Computed values

hybrid DFT (HSE06) run on AlGa3InAs2Sb3 [Cm, monoclinic] finished: calculated VBM–CBM gap = 0.81 eV
DFT (r2SCAN) run on ZrAl2Ga [P4/mmm] finished: calculated VBM–CBM gap = 0.00 eV
hybrid DFT (HSE06) run on Ca3As2 [P-3m1] finished: calculated VBM–CBM gap = 1.42 eV
DFT (r2SCAN) run on TiNbVW [F-43m], +1.5% biaxial strain in the (001) plane, other dimensions held finished: calculated VBM–CBM gap = 0.00 eV
hybrid DFT (HSE06) run on SnSrC [P4/nmm, tetragonal], in the unit cell of SrSnN finished: calculated VBM–CBM gap = 0.00 eV
hybrid DFT (HSE06) run on 2H-WTe2 [P63/mmc, hexagonal] finished: calculated VBM–CBM gap = 1.25 eV; vs expt.: WTe2 (1T', 6-layer polytype): band gap 0.06 eV (quantum spin Hall monolayer on bilayer graphene/6H-SiC, scanning tunneling spectroscopy)
HSE12s+SOC run on TiZrGe [P4/nmm] finished: calculated VBM–CBM gap = 0.00 eV
DFT (LDA) run on YSc5AlN7 [R3m], -1% uniaxial strain along [1-100] finished: calculated VBM–CBM gap = 0.00 eV
hybrid DFT (HSE06) run on WMo3N4 [P-6m2, hexagonal], +1.6% [11-20] uniaxial strain finished: calculated VBM–CBM gap = 0.00 eV
DFT (r2SCAN) run on GaInO2 [R-3m, rhombohedral] finished: calculated VBM–CBM gap = 0.00 eV
DFT-PBEsol run on V2Cd2O7 [C2/m, monoclinic] finished: calculated VBM–CBM gap = 2.37 eV
WC run on AlCuPdRh [F-43m, cubic], under 6 GPa pressure finished: calculated VBM–CBM gap = 0.00 eV
DFT (r2SCAN) run on ramsdellite TiO2, (100) in-plane biaxial strain of +2.4%, no out-of-plane cell relaxation finished: calculated VBM–CBM gap = 2.84 eV; vs expt.: unstrained TiO2 (phase not stated): band gap 3.05 eV (above 800 K)
hybrid DFT (HSE06) run on GaRuZr [P-62m, hexagonal] finished: calculated VBM–CBM gap = 0.00 eV
DD-r2SCANH run on MgCdZnO3 [P3m1], +0.75% uniaxial strain along [1-100] finished: calculated VBM–CBM gap = 2.30 eV
HSE12s+SOC run on Pb2In7 [P-31m, trigonal] finished: calculated VBM–CBM gap = 0.00 eV